DFT results

Ti₆Sn₂N in Fm-3m
functional: r²SCAN
G-modulus: 39 GPa
Young's modulus: 106 GPa

Hf₃CP in Cmcm
functional: r²SCAN
G-modulus: 114 GPa
Young's modulus: 282 GPa

Pt₃In₂Sn in P6/mmm
functional: r²SCAN
G-modulus: 47 GPa
Young's modulus: 127 GPa

ZnS2 in Pa-3
functional: r²SCAN
G-modulus: 41 GPa
Young's modulus: 105 GPa

Te₂SeO₇ in Pmn2₁
functional: r2SCAN+rVV10
G-modulus: 20 GPa
Young's modulus: 51 GPa

WC-type ruthenium monoboride
functional: r²SCAN
G-modulus: 193 GPa
Young's modulus: 483 GPa

LaRuSiF in P4/nmm
functional: r²SCAN
G-modulus: 61 GPa
Young's modulus: 155 GPa

V₂NiBe₂Si in Cmcm
functional: r²SCAN
G-modulus: 143 GPa
Young's modulus: 335 GPa

Sc₃InO in Pm-3m
functional: r²SCAN
G-modulus: 68 GPa
Young's modulus: 168 GPa

Ba₅As₃Br in P6₃/mcm
functional: r2SCAN+rVV10
G-modulus: 10 GPa
Young's modulus: 28 GPa

NbW₉ in P-1
functional: r²SCAN
G-modulus: 148 GPa
Young's modulus: 382 GPa

Sc₂Ti₂Cu₂O in I4/mmm
functional: r²SCAN
G-modulus: 57 GPa
Young's modulus: 148 GPa

scandium aluminate perovskite in Pnma
functional: r²SCAN
G-modulus: 132 GPa
Young's modulus: 331 GPa
observed: shear modulus = 140 GPa (perovskite, isotropic aggregate)

Mn₂Fe₃B₂ in I4₁/amd
functional: r²SCAN
G-modulus: 114 GPa
Young's modulus: 285 GPa

CaPdO₃ in Pnma
functional: r²SCAN
G-modulus: 77 GPa
Young's modulus: 202 GPa

V₂B in I4/mcm
functional: r²SCAN
G-modulus: 208 GPa
Young's modulus: 490 GPa